Simulation summary

We ran PBEsol on trigonal lead silicide PbSi$_{7}$ (space group P3m1) and found that its lowest optical phonon frequency at Γ (imaginary shown as negative) is 43.46 cm-1.
We ran HSE06 on rhombohedral barium silver arsenide Ba$_{2}$AgAs (space group R3m) (keeping the Ba$_{2}$AgP lattice) and found that its calculated minimum vertical band gap is 1.262 eV.
When In3B2P3As2 (space group Imm2) is calculated with HSE06, the calculated VBM–CBM gap is 0.7 eV.
When zircon-type yttrium orthovanadate is calculated with SCAN+rVV10, the formation energy is -3.4 eV per atom.
When rhombohedral HMg$_{2}$P (space group R$\bar{3}$m) is calculated with PET-OMat-S (machine-learned potential) (remark: doubtful: it relaxed to a cell whose proportions differ from the given one's by over 8%), the C$_{11}$ is 109.4 GPa, the C$_{12}$ is 61.81 GPa, the C$_{13}$ is 35.46 GPa, the C$_{33}$ is 34.89 GPa and the C$_{44}$ is 45.40 GPa.
We ran PET-OMAD-S (machine-learned potential) on Ni2PtAg3Bi6 (space group R-3) (+1% biaxial strain in the (0001) plane, other dimensions held) and found that its lowest optical phonon frequency at Γ (imaginary shown as negative) is 46.56 cm-1.
We ran SevenNet-0 (machine-learned potential) on hexagonal intermetallic Ba$_{3}$Sr (space group P$\bar{6}$m2) and found that its formation energy is 0.0 eV per atom.
When GaAl6P2As5 (space group R3m) is calculated with SCAN+rVV10 (remark: doubtful: it includes the strain energy of another functional's geometry), the formation energy is -0.6 eV per atom.
When NbAuAl2 (space group P4/mmm) is calculated with PBEsol, the θ$_{D}$ from the mean sound velocity is 290.9 K.
When tetragonal carbon dioxide (CO$_{2}$) (space group P4$_{2}$/mnm) (at 4 GPa) is calculated with HSE06+D3, the calculated VBM–CBM gap is 8.5 eV.
We ran PET-OMat-S (machine-learned potential) on Mg2Hg2ZnS5 (space group R3m) (remark: without LO-TO splitting) and found that its top zone-centre optical mode is 366 cm-1.
When rhombohedral potassium sodium barium bromide KNaBa$_{2}$Br$_{6}$ (space group R3) (+1.5% biaxial strain parallel to (0001)) is calculated with evGW@r2SCAN, the calculated VBM–CBM gap is 7.5 eV.